Calculated properties

r2SCAN predicts that Sc3SiN2 (space group P63/mmc) has a G of 114 GPa and an elastic modulus of 275 GPa.
r2SCAN gives antifluorite dimagnesium stannide (space group Fm-3m) a G of 36.5 GPa and an elastic modulus of 86.7 GPa. Experiment gives Mg2Sn (Fm-3m) a shear modulus of 34.2 GPa (Voigt average from measured stiffnesses).
r2SCAN gives lanthanum chromium oxide (space group Pnma) a G of 98 GPa and an elastic modulus of 250 GPa.
r2SCAN+rVV10 predicts that Ge2TeSe (space group Pm) has a G of 25 GPa and an elastic modulus of 61 GPa.